Computed values

* clean In2O3(111), bixbyite (D5_3) structure, reaction In* + 3 HCl(g) + DME(g) → In vacancy holding 3 H + InCl3(DME)(g) (DME = 1,2-dimethoxyethane) at a top In atom (originally bonded to 5 O), 1.78 nm² cell: r2SCAN+rVV10 (remark: not checked against measurements; the last uptake includes an O atom's return to its site) overall reaction energy per removed atom -2.62 eV
* glassy InGaZnO4, O atom (bonded to 3 In and 1 Zn; 3.38 Å from the defect) at an O vacancy (charge 0; the missing O was bonded to 1 In, 2 Ga and 1 Zn; nearest metals Ga at 1.5 Å, Ga at 1.7 Å, Zn at 2.2 Å, In at 2.4 Å and Ga at 3.5 Å): LAK on r2SCAN geometries (remark: such values missed their lab check; a learned potential made the glass) oxygen-17 quadrupolar coupling C_Q 2.61 MHz
* alpha-quartz SiO2 in P3221, interstitial K, in its lowest form at each charge: DD-r2SCAN (remark: a doubtful state; depends on the cell's size; not checked against measurements) trace of the relaxation volume tensor for q = -1, E_F at the VBM 59.9 Å³, relaxation volume for q = -1, E_F at the CBM 39.2 Å³, slope of defect formation energy vs. (001) biaxial tensile strain, charge state -1, Fermi level at VBM -288 meV/%, strain derivative of the defect formation energy for uniaxial stress along [100] (tensile strain positive), charge state -1, E_F at the VBM, minimum over defect orientations -185 meV/%, upper limit over orientations of the formation energy vs. tensile strain slope, uniaxial stress along [100], charge -1, Fermi energy at the valence band edge -66 meV/%
* ferroelectric orthorhombic hafnia, H interstitial, in the lowest form on its migration path: PBEsol (remark: not checked against measurements) lowest of the three principal elastic dipole components, charge -1, Fermi level pinned to the VBM (positive = lattice dilation) -0.7 eV, intermediate principal value of the elastic dipole tensor (positive = expansive) for charge state -1, Fermi level at the VBM 6.4 eV, largest principal value of the elastic dipole tensor in charge state -1 with the Fermi level at the VBM (positive for lattice expansion) 8.9 eV
* F on O's site in amorphous In-Ga oxide (In:Ga = 1:1), Fermi level at the conduction band minimum, against ½F2 and ½O2: HSE06 (remark: a learned potential made the glass; not checked against measurements; some sites trap no further electrons; some of its traps are shallow in r2SCAN, and may ionise in a larger cell) root-mean-square deviation of the formation energy from its site average, charge -1 0.58 eV
* a 5-layer stack of WSe2 in AbA BcB CaC BcB CaC stacking, sites lettered from the bottom, anions in capitals: optB86b-vdW (remark: not checked against measurements) VBM energy with the top-side vacuum level set to zero -5.078 eV, conduction-band minimum (CBM) measured from the upper-surface vacuum level -3.995 eV
* O-vacancy defect near the interface of an amorphous Al2O3 film on amorphous InGaZn4O7, 1.0 Å into the amorphous InGaZn4O7 from interface 1, total charge +2, reaction: H in the O vacancy + H on a nearby anion → the vacancy + H2: r2SCAN (remark: one path at one site in one model; not checked against measurements) forward reaction barrier 0.78 eV, reverse reaction barrier 0.56 eV, reaction energy 0.21 eV
* peroxide defect formed by hole self-trapping (charge state +2) in amorphous In-Ga-Zn-O (In:Ga:Zn = 3:2:1), mean over sites at the top of the valence band, Fermi level at the conduction band minimum, against the perfect film: HISS (remark: a learned potential made the glass; not checked against measurements, and a related check on crystals missed) defect formation energy E^f[X^q] for q = +2 4.07 eV
* amorphous 4:1:1 indium-gallium-zinc oxide, O atom (bonded to 3 In and 1 Zn; 3.21 Å from the defect) at interstitial H (charge -1; as a hydroxyl; nearest metals Ga at 2.5 Å, In at 2.6 Å, In at 2.7 Å, Ga at 2.8 Å and In at 3.1 Å): HSE06 on r2SCAN geometries (remark: such values missed their lab check; a learned potential made the glass; metals trap two of the electrons, and in HSE06 such forms are almost never as stable as charge +1; includes a lasting rearrangement of the glass) oxygen-17 quadrupolar coupling C_Q 1.97 MHz
* MeCHO adsorbed on Si(100)-(2×1), with one H on each dimer atom, coverage 0.85 per nm², intact: ωB97M-V//r2SCAN+rVV10 (remark: not checked against measurements; at best metastable, as a reacted form is lower in r2SCAN+rVV10) E_slab+ads − E_slab − E_ads,free -0.38 eV
* Al2O3(0001) (α phase, fluorinated, bridging F: 15.3 nm⁻²), Si atom (in SiH2; bonded to 2 H, and to F and Al of the surface) of reacted SiH2 (turned into FH2Si (with F from the slab, on Al)), coverage 0.73 per nm²: HSE06 ΔSCF on r2SCAN+rVV10 geometries (remark: not checked against measurements; other products may be lower) Si 2p3/2 binding energy shift relative to Si bonded to 2 H in gas-phase SiH2 -1.70 eV
* clean Mo(110), reaction AlEt3 → AlEt2* + Et* (AlEt3 = triethylaluminium) at a full inhibitor layer of aniline (bound by aniline → C6H6N* + ½ H2; 2.6 per nm²), 1.54 nm² cell: r2SCAN+rVV10 (remark: not checked against measurements; from a constrained structure, not a true saddle; the inhibitors move aside, over an unknown barrier; the true top may be higher) ΔE_TS (vs. separated reactants) 1.78 eV, barrier height measured from the adsorbed state 2.91 eV, ΔE_TS, inhibited minus uninhibited surface, each at its best site 4.28 eV
* TaSi2 in P6222, stoichiometric crystal: RPBE + transition-state theory with r2SCAN vibrations (remark: the same calculation in r2SCAN missed its lab check on diffusion in compounds; a lower path may exist) local Arrhenius slope −k_B ∂ln D/∂(1/T) at 300 °C for net-transport, non-tracer D of Ta within the basal plane 5.79 eV, log10 of the mass-transport (not tracer) diffusion coefficient of Ta in cm²/s at 100 °C in the basal plane -78.4, log10 of the mass-transport (not tracer) diffusion coefficient of Ta in cm²/s at 300 °C in the basal plane -51.1, log10 of the mass-transport (not tracer) diffusion coefficient of Ta in cm²/s at 400 °C in the basal plane -43.6
* polar orthorhombic (space group No. 29, Pca2_1) HfO2 containing W on 6.25% of cation sites and compensating cation-site vacancies on 3.12% of cation sites, stress-free, one quasi-random Hf29W2O64 cell: LDA (remark: not checked against measurements) bulk modulus (Voigt–Reuss–Hill average) 216 GPa, Hill shear modulus, G_H 111 GPa
* bare Cu(111), (cyclopentadienyl)tris(dimethylamido)hafnium adsorbed on a full inhibitor layer of ethanethiol (bound by EtSH → C2H5S* + ½ H2; 6.1 per nm²), less one molecule per cell,, 1.48 nm² cell: r2SCAN+rVV10 (remark: not checked against measurements) molecular adsorption energy, E(surface + molecule) − E(surface) − E(molecule) -0.78 eV
* neutral Y atom interacting with a neutral Ag atom in vacuum, lowest electronic state found, head-on collision, by centre-of-mass energy: scalar-relativistic LDA (remark: not checked against measurements) minimum internuclear distance at a collision energy of 1000 eV 0.680 angstrom, minimum internuclear distance at a collision energy of 3000 eV 0.4803 angstrom
* amorphous indium zinc oxide with an atomic In:Zn ratio of 1:1, O atom (neighbours Zn at 1.94 Å (which has 4 O), In at 2.09 Å (5 O), In at 2.24 Å (6 O), Zn at 2.27 Å (4 O); 1.68 Å from the defect) at an O vacancy (charge +2; the missing O was bonded to 1 In and 3 Zn; nearest metals Zn at 1.9 Å, In at 2.1 Å, Zn at 2.2 Å, Zn at 3.1 Å and Zn at 3.2 Å), 1 eV broadening, energy scale calibrated to ZnO's measured peak: LAK with a full core hole on r2SCAN geometries (remark: not checked against measurements; a learned potential made the glass) oxygen K-edge photoabsorption cross section at peak 1 of 4 0.99 Mb, O K-edge absorption cross section at the 2nd of 4 peaks 0.59 Mb, maximum cross-section of the 3rd of 4 peaks in the O K-edge absorption spectrum 0.65 Mb, O K-edge absorption cross section at the 4th of 4 peaks 0.52 Mb
* an isolated pair of neutral B and Cr atoms, lowest electronic state found, spin-unrestricted: scalar-relativistic r2SCAN expectation value of the S² operator with the atoms 0.8 Å apart 3.78, expectation value of the S² operator with the atoms 0.9 Å apart 3.79, expectation value of the S² operator with the atoms 1 Å apart 3.79, expectation value of the S² operator with the atoms 1.1 Å apart 3.80, expectation value of the S² operator with the atoms 1.2 Å apart 3.81, expectation value of the S² operator with the atoms 1.3 Å apart 3.82
* the second intermediate in the aqueous cleavage of the Si-N bond of SiF3-N(SiH3)2 (a cluster model of silicon nitride) by H2PO4⁻, 3 further explicit waters, etchant at 1 mol/L, associative path; at this point: adduct: ωB97M-V/SMD//B3LYP-D4 Wiberg bond index of the Si–N bond to the leaving group 0.73, q_IAO(central Si) 1.95 e, IAO charge on the leaving N -1.33 e, Si-O Wiberg bond order (new bond) 0.62
* elementary step Ru(PF3)4* + * → Ru(PF3)3* + PF3* on Al-terminated RuAl(100): rev-vdW-DF2 (remark: this method puts whole depositions too far uphill; an adsorbate has partly split) reaction energy for separately adsorbed reactants and products -2.14 eV
* S/Al(111) with 14.5 S atoms nm⁻² adsorbed on the originally clean surface, 0.83 nm² cell: r2SCAN+rVV10 (remark: a rebuilt layer, which a real surface needn't reach) mean Bader charge of lifted surface Al bonded to 4 S from the added atoms, before modification 0.01 e, post-modification mean Bader charge, lifted surface Al bonded to 4 added S 2.34 e
* dissociative attachment of a free electron to AlFBr2 (gas phase, products AlBr2⁻ and F): CCSD(T)//ωB97X-D3(BJ) (remark: not checked against measurements) thermochemical threshold E_th(0 K) 4.10 eV
* gas-phase ion-pair formation e⁻ + ZnEt(NEtMe) → ZnEt⁻ + NEtMe⁺ (rearranged) + e⁻: B2GP-PLYP-D3(BJ)//ωB97X-D3(BJ) (remark: not checked against measurements) thermochemical threshold E_th(0 K) 7.42 eV
* an isolated pair of neutral Cr and Mn atoms, lowest electronic state found, the interaction energy over the bare nuclei's repulsion: scalar-relativistic r2SCAN (remark: not checked against measurements) screening function at r = 0.5 Å 0.0615, screening function at r = 0.6 Å 0.0368, screening function at r = 0.7 Å 0.0225, screening function at r = 0.8 Å 0.0142, screening function at r = 0.9 Å 0.00911, screening function at r = 1 Å 0.00576